DFT results

a-In–Ga–Zn–O with cation ratio In:Ga:Zn = 1:1:2, In atom (neighbours O at 2.13, 2.17, 2.18, 2.19, 2.25 and 2.26 Å; nearest metal In at 2.99 Å; 2.72 Å from the defect) at interstitial H (charge +1; as a hydroxyl; nearest metals Zn at 2.5 Å, Zn at 2.6 Å, In at 2.7 Å, In at 2.8 Å and Ga at 2.9 Å) by r²SCAN ΔSCF (remark: not checked against measurements; a learned potential made the glass; includes a lasting rearrangement of the glass; without the cell's charged background, about 0.2 eV higher per unit of positive charge) => In 3d core-level binding energy shift relative to the In average in the defect-free film 0.17 eV
a-InGaZnO₄ model prepared by cooling at 3 K/ps, In atom (with a share of the trapped electrons; neighbours O at 2.19, 2.24, 2.29 and 2.33 Å; H at 1.96 Å; nearest metal In at 2.93 Å; 1.81 Å from the defect) at an O vacancy holding one H (charge -1; as H on metal; the missing O was bonded to 2 In and 1 Zn; nearest metals In at 1.8 Å, In at 1.8 Å, Zn at 2.0 Å, Ga at 3.0 Å and Ga at 3.4 Å) by r²SCAN ΔSCF (remark: not checked against measurements; a learned potential made the glass; metals trap two of the electrons, and in HSE06 such forms are almost never as stable as charge +1; without the cell's charged background, about 0.2 eV higher per unit of positive charge) => In 3d core-level binding energy shift relative to the In average in the defect-free film 0.03 eV
monoclinic hafnium oxide, In-vacancy pair (In_Hf–V_O), charge +1, on the O site with 3 Hf at 2.04 to 2.14 Å, atom: In with 6 O at 2.09 to 2.27 Å, part of the defect by PBEsol ΔSCF on r²SCAN geometries (remark: such values missed their lab check, which had only other elements) => In 3d binding energy minus that of indium substituting for hafnium in charge state -1 0.80 eV
amorphous In-Ga-O with In:Ga = 1:1, In atom (with a share of the trapped electrons; neighbours O at 2.14, 2.17, 2.20 and 2.32 Å; nearest metal In at 3.04 Å; 5.16 Å from the defect) at interstitial H (charge -1; as a hydroxyl; nearest metals In at 2.4 Å, Ga at 2.5 Å, In at 2.5 Å, In at 2.7 Å and Ga at 3.0 Å) by r²SCAN ΔSCF (remark: not checked against measurements; a learned potential made the glass; metals trap two of the electrons, and in HSE06 such forms are almost never as stable as charge +1; includes a lasting rearrangement of the glass; without the cell's charged background, about 0.2 eV higher per unit of positive charge) => In 3d core-level binding energy shift relative to the In average in the defect-free film -0.59 eV
amorphous In-Ga-Zn oxide (In:Ga:Zn = 5:1:3), In atom (with a share of the trapped electrons; neighbours O at 2.11, 2.20, 2.20, 2.22 and 2.49 Å; nearest metal In at 2.84 Å; 2.12 Å from the defect) at an O vacancy (charge 0; the missing O was bonded to 3 In and 1 Ga; nearest metals In at 2.0 Å, In at 2.1 Å, In at 2.3 Å, Ga at 2.6 Å and In at 3.5 Å) by HSE06 ΔSCF on r²SCAN geometries (remark: not checked against measurements; a learned potential made the glass; it may ionize in a larger cell) => In 3d core-level binding energy shift relative to the In average in the defect-free film -0.43 eV
a-In–Ga–Zn–O with cation ratio In:Ga:Zn = 2:1:3, In atom (with a share of the trapped electrons; neighbours O at 2.05, 2.10, 2.17 and 2.28 Å; nearest metal In at 2.76 Å; 2.39 Å from the defect) at an O vacancy holding one H (charge -1; as H on metal; the missing O was bonded to 1 In and 2 Zn; nearest metals Zn at 1.9 Å, Zn at 2.2 Å, In at 2.4 Å, In at 2.8 Å and Zn at 3.1 Å) by r²SCAN ΔSCF (remark: not checked against measurements; a learned potential made the glass; it may ionize in a larger cell; metals trap two of the electrons, and in HSE06 such forms are almost never as stable as charge +1; without the cell's charged background, about 0.2 eV higher per unit of positive charge) => In 3d core-level binding energy shift relative to the In average in the defect-free film -0.33 eV
amorphous In-Ga-Zn oxide (In:Ga:Zn = 10:1:1), In atom (with a share of the trapped electrons; neighbours O at 2.16, 2.17, 2.18, 2.23 and 2.33 Å; nearest metal In at 3.15 Å; 2.03 Å from the defect) at an O vacancy (charge 0; the missing O was bonded to 3 In; nearest metals In at 1.9 Å, In at 2.0 Å, In at 2.3 Å, In at 3.5 Å and In at 3.8 Å) by HSE06 ΔSCF on r²SCAN geometries (remark: not checked against measurements; a learned potential made the glass; it may ionize in a larger cell) => In 3d core-level binding energy shift relative to the In average in the defect-free film -0.47 eV
a-In–Ga–Zn–O with cation ratio In:Ga:Zn = 4:2:3, In atom (neighbours O at 2.09, 2.18, 2.22, 2.27 and 2.43 Å; H at 1.80 Å; nearest metal In at 3.08 Å; 1.8 Å from the defect) at an O vacancy holding two H (charge +2; as one H on metal and a hydroxyl; the missing O was bonded to 3 In; nearest metals In at 2.1 Å, In at 2.5 Å, Zn at 2.8 Å, In at 2.9 Å and Zn at 3.4 Å) by LAK ΔSCF on r²SCAN geometries (remark: not checked against measurements; a learned potential made the glass; without the cell's charged background, about 0.2 eV higher per unit of positive charge) => In 3d core-level binding energy shift relative to the In average in the defect-free film 0.08 eV
amorphous In-Ga-Zn oxide (In:Ga:Zn = 1:4:1), In atom (with a share of the trapped electrons; neighbours O at 2.09, 2.25, 2.34 and 2.45 Å; nearest metal Ga at 2.61 Å; 1.09 Å from the defect) at an O vacancy (charge 0; the missing O was bonded to 1 In and 2 Ga; nearest metals In at 1.1 Å, Ga at 1.5 Å, Ga at 3.2 Å, Ga at 3.3 Å and Ga at 3.4 Å) by r²SCAN ΔSCF (remark: not checked against measurements; a learned potential made the glass; includes a lasting rearrangement of the glass) => In 3d core-level binding energy shift relative to the In average in the defect-free film 0.06 eV
a-In–Ga–Zn–O with cation ratio In:Ga:Zn = 3:1:2, In atom (neighbours O at 2.05, 2.06, 2.14, 2.14 and 2.20 Å; nearest metal In at 3.23 Å; 2.59 Å from the defect) at an O vacancy (charge +2; the missing O was bonded to 3 In; nearest metals In at 2.1 Å, In at 2.2 Å, In at 2.6 Å, In at 2.7 Å and Zn at 3.6 Å) by LAK ΔSCF on r²SCAN geometries (remark: not checked against measurements; a learned potential made the glass; without the cell's charged background, about 0.2 eV higher per unit of positive charge) => In 3d core-level binding energy shift relative to the In average in the defect-free film 0.46 eV
amorphous In2O3, In atom (neighbours O at 2.10, 2.18, 2.22 and 2.32 Å; H at 1.78 Å; nearest metal In at 3.27 Å; 1.77 Å from the defect) at an O vacancy holding one H (charge +1; as H on metal; the missing O was bonded to 4 In; nearest metals In at 1.8 Å, In at 2.6 Å, In at 2.6 Å, In at 3.6 Å and In at 3.6 Å) by r²SCAN ΔSCF (remark: not checked against measurements; a learned potential made the glass; includes a lasting rearrangement of the glass; without the cell's charged background, about 0.2 eV higher per unit of positive charge) => In 3d core-level binding energy shift relative to the In average in the defect-free film 0.06 eV
amorphous In-Ga-Zn oxide (In:Ga:Zn = 2:1:1), In atom (neighbours O at 2.05, 2.07, 2.07 and 2.10 Å; nearest metal Ga at 2.98 Å; 2.12 Å from the defect) at an O vacancy (charge +2; the missing O was bonded to 4 In; nearest metals In at 2.1 Å, In at 2.2 Å, In at 2.6 Å, In at 2.9 Å and In at 3.5 Å) by HSE06 ΔSCF on r²SCAN geometries (remark: not checked against measurements; a learned potential made the glass; without the cell's charged background, about 0.2 eV higher per unit of positive charge) => In 3d core-level binding energy shift relative to the In average in the defect-free film 0.31 eV
amorphous In-Zn oxide (In:Zn = 1:1), In atom (neighbours O at 2.14, 2.17, 2.25, 2.32 and 2.41 Å; H at 1.81 Å; nearest metal Zn at 3.06 Å; 1.81 Å from the defect) at an O vacancy holding two H (charge 0; as two H on metals; the missing O was bonded to 4 In; nearest metals In at 2.1 Å, In at 2.2 Å, In at 2.2 Å, In at 2.3 Å and Zn at 3.5 Å) by HSE06 ΔSCF on r²SCAN geometries (remark: not checked against measurements; a learned potential made the glass) => In 3d core-level binding energy shift relative to the In average in the defect-free film -0.11 eV
a-In–Ga–Zn–O with cation ratio In:Ga:Zn = 2:1:2, In atom (with a share of the trapped electrons; neighbours O at 2.09, 2.15, 2.26 and 2.35 Å; nearest metal In at 2.81 Å; 2.55 Å from the defect) at interstitial H (charge -1; as a hydroxyl; nearest metals Zn at 2.3 Å, Zn at 2.4 Å, In at 2.5 Å, In at 2.7 Å and In at 3.3 Å) by r²SCAN ΔSCF (remark: not checked against measurements; a learned potential made the glass; metals trap two of the electrons, and in HSE06 such forms are almost never as stable as charge +1; includes a lasting rearrangement of the glass; without the cell's charged background, about 0.2 eV higher per unit of positive charge) => In 3d core-level binding energy shift relative to the In average in the defect-free film -0.41 eV
Al2O3 on cation-terminated In0.5Ga0.5As(001), In atom (bonded to 3 As at 2.67 to 2.72 Å and 1 In at 3.08 Å; 2.2 Å from the defect's centre; 6.1 Å into the In0.5Ga0.5As from the interface) at an As vacancy (charge +1; 4.8 Å into the In0.5Ga0.5As from the interface) in a stack by PBEsol ΔSCF on HSE06 geometries (remark: atoms' shifts narrowly missed their lab check; one small model of the interface; the alloy is an ordered stand-in) => defect-induced shift in the In 3d binding energy of the same atom 0.13 eV, initial-state In 3d binding energy shift relative to the same atom in the defect-free structure 0.25 eV, final-state component of the In 3d CLS vs. the same atom in the defect-free cell -0.12 eV